DFT results

| Compound | Space group | Theory | Volume per atom [Å³ per atom] |
|---|---|---|---|
| Mo2Ti3Zr | No. 123 | r2SCAN | 17.3 |
| SrTe2O5 | P21/c | r2SCAN | 18.8 |
| GaRu3Ti2 | No. 123 | r2SCAN | 14.1 |
| K2EuSi4O10 | P-1 | r2SCAN | 15.7 |